Computed values

HSE06 run on CuBS2 (I-42d) finished: onset of strong absorption (10 per μm) = 4.199 eV, reflectance at 589 nm = 20.43 %, refractive index at 589 nm = 2.650, extinction coefficient at 589 nm = 0.000, refractive index at 193 nm = 2.574, extinction coefficient at 193 nm = 1.843
HSE06 run on rhombohedral KNbO3 finished: onset of strong absorption (10 per μm) = 4.818 eV, refractive index at 589 nm = 2.122, extinction coefficient at 589 nm = 0.000; vs lab value: KNbO3 (Amm2): refractive index = 2.21 (single crystal)
PBEsol run on PbSe2 (#58) finished: onset of strong absorption (10 per μm) = 0.673 eV, reflectance at 589 nm = 37.40 %, refractive index at 589 nm = 3.463, extinction coefficient at 589 nm = 1.486, refractive index at 193 nm = 0.927, extinction coefficient at 193 nm = 1.967
SCAN run on ordered SrSi0.5Ge0.5O3 (#51), 2 + 2 superlattice finished: onset of strong absorption (10 per μm) = 6.222 eV, reflectance at 589 nm = 11.90 %, refractive index at 589 nm = 2.054, extinction coefficient at 589 nm = 0.003, refractive index at 193 nm = 2.184, extinction coefficient at 193 nm = 0.175
rev-vdW-DF2 run on Al2SeSBrCl (#6), 1 + 1 superlattice finished: onset of strong absorption (10 per μm) = 4.206 eV, reflectance at 589 nm = 15.33 %, refractive index at 589 nm = 2.287, extinction coefficient at 589 nm = 0.000, refractive index at 193 nm = 2.026, extinction coefficient at 193 nm = 1.381
PBEsol run on Al2SSe2 (#109) finished: onset of strong absorption (10 per μm) = 3.800 eV, reflectance at 589 nm = 18.81 %, refractive index at 589 nm = 2.532, extinction coefficient at 589 nm = 0.000, refractive index at 193 nm = 2.086, extinction coefficient at 193 nm = 2.304
HSE06 run on ST12 Si finished: onset of strong absorption (10 per μm) = 2.396 eV, reflectance at 589 nm = 46.27 %, refractive index at 589 nm = 5.253, extinction coefficient at 589 nm = 0.064, refractive index at 193 nm = 1.109, extinction coefficient at 193 nm = 3.034; vs lab value: Si (Fd-3m): refractive index = 3.5 (mid-infrared)
HSE06 run on Cs2LaScCd2S6 (#12), 1 + 1 superlattice finished: onset of strong absorption (10 per μm) = 3.860 eV, reflectance at 589 nm = 15.00 %, refractive index at 589 nm = 2.264, extinction coefficient at 589 nm = 0.000, refractive index at 193 nm = 2.079, extinction coefficient at 193 nm = 1.245
r2SCAN run on Zr2HfGeO8 (#2), 2 + 2 superlattice finished: onset of strong absorption (10 per μm) = 4.913 eV, reflectance at 589 nm = 14.09 %, refractive index at 589 nm = 2.202, extinction coefficient at 589 nm = 0.000, refractive index at 193 nm = 2.771, extinction coefficient at 193 nm = 0.878
r2SCAN run on LaGaSe2 (#31) finished: onset of strong absorption (10 per μm) = 2.196 eV, reflectance at 589 nm = 39.40 %, refractive index at 589 nm = 4.359, extinction coefficient at 589 nm = 0.237, refractive index at 193 nm = 1.481, extinction coefficient at 193 nm = 2.401
sX-LDA run on ordered AlSb0.5As0.5 (#65), 3 + 3 superlattice finished: onset of strong absorption (10 per μm) = 2.652 eV, reflectance at 589 nm = 31.96 %, refractive index at 589 nm = 3.599, extinction coefficient at 589 nm = 0.087, refractive index at 193 nm = 1.005, extinction coefficient at 193 nm = 2.447
r2SCAN run on TlAgS (#129) finished: onset of strong absorption (10 per μm) = 1.436 eV, reflectance at 589 nm = 34.65 %, refractive index at 589 nm = 3.602, extinction coefficient at 589 nm = 0.931, refractive index at 193 nm = 1.705, extinction coefficient at 193 nm = 2.106
PBEsol run on ordered Ga2Se2Te0.5S0.5 (#25), 2 + 2 superlattice finished: onset of strong absorption (10 per μm) = 2.565 eV, reflectance at 589 nm = 27.78 %, refractive index at 589 nm = 3.224, extinction coefficient at 589 nm = 0.121, refractive index at 193 nm = 1.728, extinction coefficient at 193 nm = 2.061
HSE06 run on ordered Sn0.5Ge0.5Se2 (#82), 3 + 3 superlattice finished: onset of strong absorption (10 per μm) = 2.820 eV, reflectance at 589 nm = 23.13 %, refractive index at 589 nm = 2.853, extinction coefficient at 589 nm = 0.000, refractive index at 193 nm = 1.818, extinction coefficient at 193 nm = 1.807
r2SCAN+D3(BJ) run on AgAuO2 (#10), 1 + 1 superlattice finished: onset of strong absorption (10 per μm) = 0.656 eV, reflectance at 589 nm = 37.48 %, refractive index at 589 nm = 3.102, extinction coefficient at 589 nm = 1.738, refractive index at 193 nm = 1.729, extinction coefficient at 193 nm = 1.336
revM11 run on LiScS2 (#156) finished: onset of strong absorption (10 per μm) = 8.754 eV, reflectance at 589 nm = 10.67 %, refractive index at 589 nm = 1.970, extinction coefficient at 589 nm = 0.000, refractive index at 193 nm = 2.236, extinction coefficient at 193 nm = 0.000